First-principles data

Crystal; Symmetry; Case; Method; Remark; A_iso(⁶⁹Ga) [MHz]; Axial hyperfine coupling constant b of ⁶⁹Ga (with A∥ = a + 2b) [MHz]
wurtzite GaN; P63mc; B on Ga's site next to Mg on Ga's site, charge 0, spin 1/2, about C1 symmetry, nucleus: Ga with 4 N at 1.93 to 1.96 Å, 3.5 Å from the atom with the most spin; DD-PBE0 on HSE06 geometries; the isotropic part lacks core polarization; -10.2; 0.48
zinc-blende GaAs; F-43m, No. 216; tungsten in an interstitial position (W_{i}), charge +1, spin 1/2, about C3v symmetry, nucleus: Ga with 4 As at 2.37 to 2.48 Å and 1 W at 2.74 Å, 2.74 Å from the atom with the most spin; r²SCAN on HSE06 geometries; "the isotropic part lacks core polarization; in a test radical the isotropic part was over 25% off the all-electron value"; -122; 2.93
beta-Ga2O3; C2/m; C on O's site next to Mg on Ga's site, charge 0, spin 1/2, on the O site with 3 Ga at a mean 1.91 Å and the Ga site with 6 O at a mean 2.00 Å, about C1 symmetry, nucleus: Ga with 3 O at 1.83 to 1.89 Å and 1 C at 1.93 Å, 1.93 Å from the atom with the most spin; DFT-HSE06; the isotropic part lacks core polarization; -100; 9.64
3C-GaP; -; hafnium dopant on a gallium site (Hf_{Ga}), charge 0, spin 1/2, about D2 symmetry, nucleus: Ga with 4 P at 2.35 to 2.36 Å, 7.74 Å from the atom with the most spin, mean of 4 alike; DFT-HSE06; the isotropic part lacks core polarization; 9.45; 0.38